Relaxed structures from a DFT study of La on Al's site near the interface of amorphous Al2O3 on amorphous InGaZnO4

They can include metastable forms and reference structures, such as a clean host or a free molecule. Learned potentials proposed many of the starting structures, and made any amorphous part.

A periodic cell (Al51Ga20In20LaO158Zn20), relaxed in r2SCAN:
270
Lattice="11 0 0 0 11 0 0 0 25.6374" pbc="T T T"
Ga 8.247 3.803 0.128
O 8.013 10.071 0.143
O 0.412 9.919 0.201
In 2.498 3.793 0.435
O 5.372 7.024 0.444
Zn 3.536 0.617 0.583
La 5.976 9.28 0.647
Ga 5.622 5.228 1.017
In 9.56 9.097 0.997
Zn 7.989 0.797 1.069
O 8.959 5.204 1.143
In 10.893 6.109 1.132
In 3.367 7.133 1.088
O 1.36 7.707 1.138
O 5.882 3.224 1.161
O 3.763 5.106 1.47
O 8.889 2.527 1.572
Zn 10.83 2.874 1.595
O 3.516 9.919 1.599
O 0.316 0.976 1.682
O 3.003 2.142 1.652
Zn 1.62 9.636 1.76
O 6.215 0.334 2.178
O 0.772 4.417 2.198
Ga 5.9 2.087 2.546
O 9.64 7.518 2.483
O 8.928 10.557 2.6
O 6.343 5.56 2.82
Zn 8.398 5.755 2.948
O 4.177 7.63 3.049
Ga 10.514 0.26 3.159
Ga 2.837 1.967 3.447
O 0.523 9.663 3.442
Zn 8.884 2.816 3.541
In 4.14 9.766 3.629
O 1.07 6.666 3.686
O 4.611 2.573 3.827
O 7.174 2.092 3.924
Zn 4.934 4.596 3.887
Ga 10.756 7.932 3.908
O 6.111 9.254 3.945
Ga 1.293 4.811 3.95
In 7.399 10.878 4.144
O 2.844 0.305 4.207
O 9.313 4.518 4.247
In 5.968 7.213 4.281
O 1.637 2.959 4.375
Zn 2.862 7.03 4.357
O 10.159 1.43 4.53
O 3.183 5.113 4.552
O 7.874 6.854 5.011
Zn 1.548 10.089 5.108
O 2.953 8.768 5.189
Ga 5.676 2.355 5.482
O 6.105 4.185 5.513
O 8.714 10.068 5.575
Zn 0.11 2.918 5.689
O 10.63 8.099 5.704
O 6.316 0.677 5.837
O 0.817 4.88 5.879
In 8.241 4.948 5.959
O 4.993 6.814 6.12
In 2.759 3.999 6.364
In 9.772 0.523 6.578
O 4.097 2.29 6.57
In 8.651 8.203 6.604
Zn 0.266 6.524 6.712
O 0.804 10.705 6.768
O 9.66 2.617 7.022
In 3.835 8.235 7.041
Zn 2.716 0.895 7.122
O 1.452 2.495 7.195
Zn 5.607 5.355 7.362
O 9.389 6.276 7.367
O 4.072 10.34 7.358
O 1.706 7.665 7.636
In 6.318 10.799 7.695
O 7.397 4.428 7.794
O 6.978 8.77 7.78
O 3.951 4.484 8.004
Ga 0.783 9.278 7.971
O 8.379 0.406 8.186
In 8.059 2.562 8.546
Ga 4.371 2.704 8.546
O 6.044 1.874 8.604
O 10.067 9.007 8.611
In 0.229 3.048 8.829
Zn 8.523 5.515 9.022
O 3.298 1.156 9.13
O 4.163 8.308 9.129
O 5.879 6.1 9.24
Ga 3.841 10.204 9.285
O 1.911 9.744 9.406
O 10.908 1.069 9.454
O 9.428 3.816 9.65
Zn 2.207 7.582 9.636
In 6.297 8.125 9.676
O 5.681 10.397 9.811
O 1.69 3.884 10.019
Zn 1.598 0.527 10.121
In 9.308 10.959 10.071
O 8.289 7.061 10.221
Ga 9.956 7.9 10.156
O 4.531 3.406 10.366
Ga 4.686 5.276 10.358
O 0.45 6.905 10.386
Zn 6.063 1.286 10.546
O 8.022 1.553 10.599
O 3.183 6.388 10.785
Ga 2.883 2.994 11.207
O 9.747 9.371 11.314
In 1.204 5.316 11.618
O 2.157 1.393 11.694
In 9.178 2.855 11.772
O 3.406 9.375 11.809
O 5.917 8.48 11.948
O 5.442 5.927 12.007
Zn 7.529 6.299 11.998
Ga 4.237 7.513 11.967
O 5.201 1.235 12.237
O 10.963 3.667 12.269
O 8.133 4.56 12.398
Zn 5.015 10.332 12.411
O 2.857 4.228 12.539
O 10.122 1.041 12.733
Ga 0.943 1.254 13.061
Ga 9.824 8.96 13.137
O 8.325 7.773 13.211
Ga 2.316 9.13 13.326
O 0.572 8.286 13.402
Zn 4.351 4.913 13.461
O 3.287 7.364 13.502
O 0.582 5.627 13.637
Ga 5.935 2.054 13.678
O 7.799 2.191 13.727
Ga 6.715 8.451 13.777
O 1.568 10.757 13.922
O 5.89 3.856 14
O 6.274 10.213 14.04
Al 0.083 4.003 14.069
Al 7.762 4.078 14.057
O 1.009 2.518 14.341
Al 0.669 7 14.649
O 9.535 9.95 14.635
In 9.32 1.079 14.793
O 9.452 3.787 14.832
O 7.49 5.606 15.017
O 3.182 9.258 15.08
O 5.763 7.626 15.213
Al 3.683 7.533 15.335
O 5.329 1.471 15.365
O 4.162 5.723 15.353
O 10.235 7.251 15.623
O 2.011 6.802 15.721
Al 2.018 10.45 15.676
Al 6.195 10.948 15.652
O 3.103 3.444 15.844
Al 5.862 5.711 15.835
Al 8.662 6.512 16.05
Al 1.45 2.548 16.087
O 0.695 4.292 16.083
Al 2.486 5.095 16.116
Al 9.881 8.989 16.126
O 7.832 0.331 16.2
O 2.296 1.03 16.303
O 8.209 8.267 16.345
Al 4.615 2.774 16.43
O 0.541 9.655 16.366
O 10.565 1.885 16.477
Al 9.837 3.587 16.664
O 5.778 4.113 16.77
O 5.557 9.767 16.766
Al 6.54 8.247 16.933
O 8.096 2.8 17.218
O 8.94 5.147 17.165
O 4.016 7.684 17.322
O 6.683 6.411 17.359
Al 7.314 4.313 17.622
O 2.769 10.171 17.654
Al 7.893 1.15 17.77
O 4.314 1.947 17.944
O 2.568 5.261 17.891
Al 4.249 9.345 17.871
O 1.566 2.611 18.051
Al 1.057 9.578 18.085
Al 2.659 1.067 18.153
Al 2.856 6.902 18.446
O 10.322 3.519 18.488
O 10.217 9.086 18.483
O 6.495 0.541 18.649
Al 10.886 1.795 18.585
Al 1.177 4.329 18.626
O 1.44 7.936 18.575
O 9.331 0.788 18.722
O 6.781 8.53 18.699
O 0.898 0.235 18.773
O 0.122 5.746 18.86
Al 7.232 6.833 19.131
Al 9.467 5.048 19.227
Al 10.732 7.433 19.235
O 7.528 4.722 19.323
O 8.969 6.849 19.307
Al 5.12 1.475 19.49
O 4.593 9.479 19.601
Al 9.462 10.265 19.61
Al 6.372 9.944 19.838
O 3.362 0.86 19.905
O 3.547 6.744 20.084
O 1.871 4.268 20.341
O 0.43 1.938 20.407
O 6.002 2.849 20.403
O 6.041 6.371 20.353
O 8.013 10.118 20.516
Al 0.951 0.226 20.655
O 1.968 9.738 20.723
Al 6.228 4.634 20.779
O 5.707 0.406 20.938
Al 3.668 10.326 20.933
O 9.779 4.731 20.961
O 0.137 7.484 20.96
O 10.436 10.381 21.027
Al 2.959 5.444 21.103
Al 4.98 7.529 21.206
Al 1.254 3.027 21.45
O 6.228 8.802 21.495
Al 6.668 1.75 21.694
O 4.4 4.539 21.652
Al 1.674 8.188 21.721
Al 0.074 5.825 21.802
O 3.581 8.494 22.003
O 8.284 2.39 22.241
O 1.858 6.321 22.17
Al 7.638 9.591 22.174
O 7.177 4.886 22.335
Al 8.875 4.262 22.442
O 0.983 0.472 22.471
O 2.646 2.501 22.479
O 3.823 0.039 22.644
O 0.468 4.027 22.635
Al 10.636 10.218 22.807
Al 4.15 3.304 22.873
O 7.186 0.169 23.049
O 5.105 6.762 23.011
O 9.136 9.089 22.975
O 5.57 2.223 23.076
O 9.847 6.027 23.069
Al 2.437 0.891 23.23
O 0.829 8.884 23.239
Al 5.354 0.129 23.568
Al 4.182 8.146 23.644
Al 8.486 1.375 23.715
Al 6.559 5.971 23.68
Al 9.226 7.479 23.787
O 10.014 0.533 24.143
O 9.324 3.775 24.209
O 7.596 7.222 24.234
O 5.263 9.435 24.16
Al 0.082 4.021 24.31
O 4.075 3.485 24.642
O 2.859 7.998 24.786
O 2.127 0.634 24.905
Al 1.078 8.377 24.947
Al 5.71 2.628 25.023
O 6.57 4.672 25.016
O 7.523 2.077 25.061
O 5.155 0.874 25.197
O 1.047 5.176 25.232
O 10.323 7.656 25.212
O 0.541 2.633 25.346
Al 0.422 0.768 25.431

A periodic cell (Al51Ga20In20LaO158Zn20), relaxed in r2SCAN:
270
Lattice="11 0 0 0 11 0 0 0 25.6374" pbc="T T T"
Ga 8.257 3.811 0.121
O 0.385 9.9 0.204
O 8.039 10.122 0.207
O 5.371 7.026 0.386
In 2.523 3.793 0.459
Zn 3.514 0.528 0.603
La 5.979 9.279 0.579
Zn 8.264 0.835 1.022
Ga 5.626 5.24 1.028
In 9.562 9.06 1.035
O 8.977 5.216 1.121
In 10.914 6.083 1.107
In 3.392 7.2 1.091
O 1.354 7.678 1.111
O 5.856 3.127 1.183
O 8.937 2.566 1.543
O 3.774 5.141 1.467
O 3.447 9.778 1.535
O 3.006 2.1 1.645
Zn 10.882 2.858 1.628
O 0.238 0.936 1.693
Zn 1.574 9.606 1.784
O 0.82 4.409 2.185
O 5.734 0.072 2.398
Ga 5.8 1.9 2.502
O 9.672 7.487 2.497
O 8.88 10.54 2.658
O 6.382 5.563 2.795
Zn 8.422 5.723 2.941
O 4.352 7.68 3.024
Ga 10.487 0.237 3.225
O 0.5 9.642 3.449
Ga 2.863 1.95 3.451
Zn 8.846 2.769 3.554
O 1.167 6.671 3.648
In 4.27 9.839 3.562
O 7.197 1.884 3.725
O 4.638 2.55 3.844
Zn 5.01 4.567 3.864
Ga 1.363 4.817 3.931
Ga 10.809 7.881 3.913
O 2.848 0.279 4.162
O 9.315 4.464 4.226
Zn 2.978 7.04 4.298
In 6.041 7.227 4.338
In 7.451 10.825 4.303
O 1.671 2.96 4.359
O 3.249 5.111 4.522
O 6.077 9.291 4.483
O 10.151 1.432 4.564
O 7.952 6.842 5.016
O 3.03 8.761 5.143
Zn 1.604 10.046 5.073
O 6.208 4.135 5.443
Ga 5.695 2.35 5.501
Zn 0.118 2.883 5.656
O 10.7 8.048 5.699
O 8.837 10.077 5.7
O 0.844 4.862 5.838
O 6.621 0.873 6.009
In 8.28 4.93 5.956
O 5.039 6.741 6.138
In 2.785 3.987 6.329
O 4.114 2.262 6.548
Zn 0.325 6.487 6.717
In 8.74 8.186 6.66
In 9.848 0.493 6.805
O 0.906 10.681 6.758
In 3.942 8.254 6.982
Zn 2.728 0.867 7.087
O 9.694 2.61 7.071
O 1.474 2.496 7.169
O 4.178 10.349 7.34
Zn 5.635 5.348 7.407
O 9.44 6.211 7.36
O 1.805 7.611 7.597
O 7.399 4.423 7.789
O 7.014 8.752 7.798
In 6.404 10.795 7.759
Ga 0.86 9.209 7.911
O 3.97 4.457 7.982
O 8.425 0.389 8.395
Ga 4.36 2.686 8.531
O 10.141 8.868 8.465
O 6.031 1.877 8.638
In 8.044 2.555 8.551
In 0.236 3.063 8.788
Zn 8.527 5.522 9.012
O 3.3 1.141 9.088
O 4.205 8.288 9.094
Ga 3.871 10.184 9.25
O 10.918 1.043 9.338
O 5.911 6.071 9.291
O 1.952 9.719 9.367
O 9.441 3.837 9.646
Zn 2.255 7.541 9.587
In 6.317 8.118 9.677
O 5.67 10.398 9.868
Zn 1.61 0.521 10.031
O 1.666 3.901 10.016
Ga 9.98 7.922 10.081
O 8.313 7.07 10.209
In 9.372 0.194 10.424
O 4.504 3.39 10.374
Ga 4.699 5.254 10.387
O 0.473 6.923 10.376
Zn 6.002 1.345 10.563
O 7.935 1.715 10.662
O 3.193 6.368 10.786
Ga 2.847 3.001 11.2
O 9.758 9.355 11.277
O 2.133 1.38 11.635
In 1.198 5.338 11.619
In 9.158 3.021 11.724
O 3.41 9.344 11.81
O 5.426 5.905 12.041
Zn 7.507 6.358 11.986
Ga 4.23 7.495 11.979
O 5.924 8.446 11.965
O 5.174 1.223 12.265
O 10.977 3.66 12.284
O 8.118 4.64 12.443
Zn 5.031 10.313 12.358
O 10.098 0.997 12.461
O 2.819 4.205 12.563
Ga 0.897 1.222 12.972
Ga 9.821 8.939 13.095
O 8.316 7.787 13.225
Ga 2.303 9.116 13.307
O 0.557 8.275 13.401
Zn 4.336 4.878 13.466
O 3.261 7.347 13.504
O 0.545 5.625 13.631
Ga 5.943 2.027 13.689
O 7.814 2.191 13.729
Ga 6.702 8.452 13.798
O 1.525 10.746 13.88
O 5.884 3.829 14.007
O 6.266 10.213 14.045
Al 0.066 3.998 14.088
Al 7.737 4.091 14.076
O 0.846 2.406 14.336
Al 0.643 6.992 14.647
O 9.536 9.992 14.57
In 9.307 1.104 14.793
O 9.422 3.792 14.842
O 7.458 5.611 15.035
O 3.133 9.247 15.076
O 5.733 7.624 15.223
Al 3.648 7.523 15.332
O 5.331 1.467 15.381
O 4.137 5.709 15.352
O 10.202 7.263 15.608
Al 1.965 10.444 15.644
O 1.982 6.784 15.72
Al 6.184 10.94 15.662
O 3.071 3.415 15.804
Al 5.832 5.72 15.849
O 0.681 4.267 16.013
Al 1.409 2.521 16.066
Al 2.464 5.074 16.098
Al 8.633 6.519 16.058
Al 9.842 9.009 16.061
O 7.829 0.317 16.204
O 2.261 1.013 16.288
O 8.179 8.289 16.319
Al 4.591 2.77 16.424
O 0.49 9.665 16.36
O 10.522 1.879 16.495
Al 9.794 3.58 16.671
O 5.743 4.12 16.782
O 5.528 9.764 16.769
Al 6.516 8.251 16.937
O 8.064 2.802 17.216
O 8.922 5.149 17.168
O 3.989 7.673 17.316
O 6.675 6.415 17.364
Al 7.286 4.317 17.629
O 2.733 10.163 17.654
Al 7.872 1.148 17.772
O 4.279 1.945 17.939
O 2.539 5.24 17.873
Al 4.211 9.338 17.865
O 1.538 2.607 18.032
Al 2.628 1.054 18.145
Al 1.02 9.572 18.083
Al 2.83 6.883 18.437
O 10.303 3.519 18.483
O 10.21 9.086 18.521
O 6.467 0.544 18.643
Al 10.862 1.792 18.586
Al 1.167 4.314 18.646
O 1.421 7.926 18.564
O 9.304 0.794 18.733
O 6.769 8.53 18.698
O 0.872 0.235 18.772
O 0.114 5.737 18.874
Al 7.219 6.835 19.137
Al 9.452 5.045 19.231
Al 10.717 7.43 19.241
O 7.514 4.714 19.33
O 8.955 6.844 19.302
Al 5.09 1.472 19.487
O 4.569 9.473 19.591
Al 9.443 10.27 19.62
Al 6.347 9.94 19.835
O 3.335 0.852 19.9
O 3.533 6.72 20.072
O 1.876 4.247 20.343
O 0.418 1.942 20.403
O 5.976 2.844 20.408
O 6.027 6.361 20.352
O 7.988 10.124 20.512
Al 0.928 0.227 20.658
O 1.938 9.735 20.722
Al 6.211 4.628 20.795
O 5.682 0.399 20.933
Al 3.641 10.315 20.927
O 9.762 4.727 20.962
O 0.114 7.481 20.966
O 10.407 10.397 21.041
Al 2.949 5.434 21.111
Al 4.964 7.521 21.197
Al 1.247 3.016 21.459
O 6.214 8.793 21.478
Al 6.653 1.738 21.686
O 4.388 4.527 21.671
Al 1.65 8.185 21.721
Al 0.053 5.822 21.808
O 3.562 8.486 21.982
O 8.262 2.397 22.228
O 1.839 6.316 22.164
Al 7.619 9.588 22.167
Al 8.86 4.277 22.45
O 7.153 4.886 22.36
O 0.96 0.48 22.474
O 2.632 2.495 22.5
O 3.795 0.029 22.637
O 0.455 4.024 22.632
Al 10.614 10.22 22.814
Al 4.145 3.287 22.889
O 7.179 0.168 23.038
O 5.091 6.758 23
O 9.113 9.089 22.977
O 5.549 2.178 23.083
O 9.805 6.026 23.057
Al 2.417 0.879 23.24
O 0.807 8.884 23.236
Al 5.336 0.14 23.545
Al 4.163 8.141 23.625
Al 8.476 1.387 23.697
Al 6.534 5.978 23.71
Al 9.205 7.479 23.79
O 5.262 9.43 24.109
O 9.993 0.533 24.151
O 9.329 3.755 24.201
Al 0.093 3.97 24.313
O 7.574 7.239 24.25
O 4.086 3.461 24.656
O 2.843 7.993 24.759
O 2.116 0.595 24.911
Al 1.068 8.371 24.943
O 7.524 2.069 25.058
Al 5.699 2.578 25.061
O 6.574 4.671 25.06
O 5.153 0.821 25.215
O 1.057 5.138 25.214
O 10.306 7.647 25.208
Al 0.414 0.744 25.444
O 0.546 2.597 25.356

A periodic cell (Al51Ga20In20LaO158Zn20), relaxed in r2SCAN:
270
Lattice="11 0 0 0 11 0 0 0 25.6374" pbc="T T T"
Ga 8.179 3.926 0.232
O 7.823 9.821 0.239
O 0.442 10.038 0.196
In 2.471 3.831 0.351
Zn 6.937 0.41 0.657
Zn 3.62 0.575 0.674
O 5.303 6.758 0.705
O 8.656 5.62 1.018
In 9.602 9.38 1.099
O 5.86 3.328 1.165
In 10.799 6.256 1.195
In 3.365 7.366 1.161
O 1.303 7.814 1.178
Zn 10.883 3.028 1.534
Ga 5.291 5.106 1.457
O 3.383 9.842 1.549
O 3.092 2.222 1.628
O 8.967 2.926 1.564
O 3.442 5.185 1.642
O 0.33 1.117 1.683
Zn 1.532 9.748 1.855
O 5.812 0.389 2.324
O 0.491 4.618 2.36
O 9.618 7.693 2.544
Ga 5.814 2.2 2.602
O 8.887 10.733 2.602
Zn 8.366 5.853 3.003
O 6.258 5.54 3.058
O 4.243 7.731 3.107
Ga 10.463 0.45 3.155
Ga 2.844 2.11 3.423
In 4.294 9.932 3.436
Zn 8.834 2.958 3.491
O 0.454 9.836 3.506
O 1.054 6.836 3.781
O 7.168 2.14 3.852
O 4.594 2.75 3.91
Ga 1.264 4.964 3.997
Ga 10.725 8.093 3.986
O 2.909 0.414 4.084
In 7.408 10.98 4.15
O 9.228 4.628 4.291
Zn 4.894 4.75 4.259
O 6.072 9.418 4.335
O 1.653 3.094 4.362
Zn 2.85 7.212 4.359
In 5.976 7.366 4.357
O 10.123 1.59 4.54
O 3.12 5.292 4.713
O 7.885 6.948 5.044
Zn 1.664 10.276 5.058
O 3.02 8.932 5.177
Ga 5.643 2.409 5.557
O 8.753 10.136 5.552
Zn 0.08 3.009 5.662
O 6.122 4.203 5.686
O 10.629 8.2 5.795
O 6.483 0.857 5.926
O 0.741 4.93 5.911
In 8.223 5.04 6.026
O 5.041 6.849 6.185
In 2.699 4.076 6.438
In 9.774 0.598 6.557
O 4.057 2.34 6.612
In 8.643 8.294 6.631
Zn 0.24 6.58 6.729
O 0.834 10.783 6.744
In 3.857 8.32 6.997
O 9.669 2.667 7.069
Zn 2.676 0.944 7.16
O 1.42 2.543 7.187
Zn 5.609 5.397 7.44
O 9.374 6.352 7.418
O 4.113 10.421 7.376
O 1.723 7.692 7.609
In 6.309 10.847 7.703
O 6.985 8.834 7.823
O 7.415 4.479 7.872
Ga 0.781 9.3 7.88
O 3.937 4.523 8.073
O 8.381 0.437 8.175
In 8.043 2.585 8.548
O 6.028 1.901 8.636
Ga 4.354 2.725 8.568
O 10.079 9.057 8.601
In 0.202 3.062 8.825
Zn 8.553 5.536 9.068
O 4.154 8.338 9.103
O 3.268 1.191 9.154
O 5.871 6.129 9.299
Ga 3.829 10.233 9.28
O 1.902 9.763 9.354
O 10.889 1.105 9.501
Zn 2.211 7.608 9.595
O 9.42 3.825 9.683
In 6.275 8.155 9.683
O 5.65 10.42 9.863
O 1.688 3.87 10.01
In 9.293 10.946 10.026
Zn 1.569 0.511 10.122
Ga 9.964 7.908 10.112
O 8.288 7.088 10.236
Ga 4.646 5.269 10.348
O 4.527 3.398 10.398
O 0.45 6.906 10.359
Zn 6.05 1.319 10.566
O 8.009 1.537 10.602
O 3.156 6.394 10.771
Ga 2.864 2.962 11.199
O 9.748 9.369 11.286
In 1.209 5.311 11.588
O 2.152 1.357 11.704
In 9.177 2.844 11.736
O 3.379 9.35 11.811
O 5.41 5.91 12.018
Zn 7.501 6.262 11.963
Ga 4.208 7.493 11.965
O 5.888 8.463 11.951
O 10.957 3.661 12.238
O 5.178 1.22 12.254
O 8.106 4.526 12.392
Zn 5.014 10.315 12.358
O 2.836 4.203 12.528
O 10.107 1.05 12.741
Ga 0.927 1.227 13.053
Ga 9.798 8.907 13.076
O 8.3 7.726 13.198
Ga 2.289 9.106 13.311
Zn 4.347 4.864 13.426
O 0.549 8.245 13.381
O 3.25 7.337 13.498
O 0.624 5.575 13.64
Ga 5.92 2.018 13.694
O 7.777 2.162 13.751
Ga 6.693 8.418 13.755
O 1.507 10.714 13.924
O 5.872 3.823 14.023
Al 0.068 3.963 14.02
Al 7.753 4.035 14.048
O 6.256 10.172 14.047
O 1.008 2.5 14.328
Al 0.671 6.961 14.623
O 9.495 9.915 14.558
In 9.304 1.049 14.773
O 9.456 3.774 14.816
O 7.48 5.546 15.031
O 3.124 9.212 15.088
O 5.752 7.577 15.202
O 4.134 5.672 15.33
Al 3.657 7.487 15.312
O 5.33 1.422 15.381
O 10.217 7.208 15.566
O 1.985 6.757 15.737
Al 1.95 10.395 15.665
Al 6.194 10.898 15.66
O 3.084 3.374 15.831
Al 5.836 5.654 15.812
Al 8.665 6.458 16.028
Al 9.835 8.945 16.005
Al 1.421 2.487 16.078
O 0.68 4.236 16.125
Al 2.464 5.026 16.07
O 7.843 0.264 16.204
O 2.254 0.962 16.304
O 8.207 8.215 16.336
O 10.551 1.84 16.45
Al 4.602 2.725 16.419
O 0.456 9.624 16.382
Al 9.852 3.545 16.648
O 5.756 4.068 16.776
O 5.541 9.713 16.777
Al 6.533 8.188 16.912
O 8.101 2.76 17.186
O 8.965 5.114 17.166
O 6.679 6.358 17.347
O 3.982 7.635 17.262
Al 7.324 4.279 17.571
O 2.726 10.103 17.674
Al 7.916 1.109 17.759
O 2.545 5.192 17.84
Al 4.205 9.276 17.84
O 4.289 1.873 17.919
Al 2.63 0.996 18.14
O 1.548 2.54 18.055
Al 0.977 9.53 18.096
Al 2.763 6.856 18.312
O 10.32 3.474 18.509
O 6.504 0.473 18.62
Al 10.903 1.755 18.648
Al 1.175 4.274 18.599
O 1.382 7.893 18.568
O 10.213 9.054 18.633
O 6.799 8.472 18.685
O 0.889 0.169 18.822
O 9.339 0.785 18.751
O 0.139 5.697 18.949
Al 7.234 6.765 19.122
Al 9.478 4.996 19.245
O 7.517 4.649 19.285
Al 10.712 7.397 19.32
Al 5.117 1.421 19.442
O 8.963 6.773 19.355
O 4.58 9.279 19.613
Al 9.496 10.289 19.683
Al 6.412 9.905 19.785
O 3.328 0.798 19.882
O 3.524 6.726 19.903
O 1.945 4.202 20.282
O 5.983 6.318 20.294
O 5.991 2.698 20.39
O 0.482 1.882 20.45
O 8.008 10.172 20.53
Al 6.159 4.516 20.636
Al 1.032 0.159 20.71
O 5.556 0.264 20.847
Al 4.894 7.704 20.757
O 2.083 9.681 20.845
O 9.806 4.676 21.022
Al 3.029 5.433 20.971
Al 3.787 10.378 20.967
O 0.117 7.412 21.055
O 10.48 10.38 21.094
Al 1.41 2.95 21.427
O 6.263 8.707 21.414
O 4.441 4.548 21.57
Al 6.569 1.524 21.801
Al 0.233 5.676 21.795
Al 1.717 8.12 21.787
O 3.686 8.242 22.035
O 7.216 4.632 22.073
O 1.969 6.266 22.078
O 8.29 2.118 22.183
Al 8.795 3.858 22.198
Al 7.609 9.568 22.151
O 2.81 2.385 22.39
O 1.081 0.415 22.535
O 0.68 3.966 22.608
O 3.907 10.88 22.776
Al 4.188 3.357 22.853
Al 10.644 10.266 22.876
O 6.936 0.025 22.999
O 9.115 9.108 22.992
O 5.638 2.386 23.064
Al 2.548 0.857 23.281
O 10.432 5.949 23.347
O 0.739 8.799 23.282
Al 6.699 5.613 23.428
O 5.264 6.526 23.535
Al 9.61 7.463 23.595
O 7.97 6.803 23.664
Al 4.229 7.905 23.693
Al 5.357 10.764 23.82
Al 8.765 1.742 23.891
O 9.32 3.579 23.997
O 10.077 0.585 24.184
Al 0.037 4.3 24.194
O 5.344 9.118 24.382
O 4.074 3.55 24.617
O 6.723 4.45 24.795
O 2.818 7.934 24.772
Al 5.779 2.745 24.91
O 2.213 0.763 24.961
Al 1.07 8.416 25.03
O 7.539 1.993 25.148
O 5.218 0.903 25.205
O 0.537 2.772 25.275
O 10.207 7.803 25.276
Al 0.496 0.903 25.448
O 0.986 5.254 25.361
La 7.018 7.775 25.488
